Calculated properties

r²SCAN+U run on MnO2 [P63/m, no. 176] finished: formation enthalpy = -1.80 eV atom⁻¹ [expt.: MnO2 (TiO2 type): formation enthalpy -520 kJ/mol]
r²SCAN+rVV10 run on ReNF3 [I-4, no. 82] finished: formation enthalpy = -1.74 eV atom⁻¹
r²SCAN+U run on Ti5MnSb2O16 [Pmmm, no. 47] finished: formation enthalpy = -2.71 eV atom⁻¹
HSE06 run on ZnNaP [P-6m2, no. 187] finished: formation enthalpy = -0.46 eV atom⁻¹
r2SCAN run on Ru5Ta3B2 [P4/mbm, no. 127] finished: formation enthalpy = -0.58 eV atom⁻¹
HSEsol run on InLi3Br6 [C2/m, no. 12] finished: formation enthalpy = -1.38 eV atom⁻¹
PBEsol run on AlNi6Ti [P4/mmm, no. 123] finished: formation enthalpy = -0.49 eV atom⁻¹
r2SCAN run on GaCo4Fe3 [P4/mmm, no. 123] finished: formation enthalpy = -0.24 eV atom⁻¹
r2SCAN run on Eu2Nb2O7 [Fd-3m] finished: formation enthalpy = -3.17 eV atom⁻¹
r²SCAN+U+rVV10 run on Mn4AsCl5 [P-1, no. 2] finished: formation enthalpy = -1.20 eV atom⁻¹
r²SCAN+rVV10 run on RbCaAs [F-43m] finished: formation enthalpy = -0.61 eV atom⁻¹
r2SCAN run on BaAl2O7B2 [Cm, no. 8], nonmagnetic calculation finished: formation enthalpy = -3.04 eV atom⁻¹
PBE run on LaTi2Si2 [I4/mmm] finished: formation enthalpy = -0.66 eV atom⁻¹
r2SCAN run on Na4SiO4 [I-4, no. 82] finished: formation enthalpy = -2.13 eV atom⁻¹ [expt.: Na4SiO4 (monoclinic): formation enthalpy -2101.2 kJ/mol (298 K)]
PBE run on Zr4NiBi2 [I4/mcm] finished: formation enthalpy = -0.39 eV atom⁻¹
r²SCAN+rVV10 run on Li6AsTeI [Cmcm, no. 63] finished: formation enthalpy = -1.03 eV atom⁻¹